Task: estimate the DFT (r2SCAN) result for Ca substituting for Sr in SrPtAs (space group P63/mmc) (12.5% Ca).
Answer: a 4.254 Å, cell length c 8.998 Å, average distance from the dopant site to its 12 nearest neighbors 3.304 Å and relative change in volume per atom -0.900 %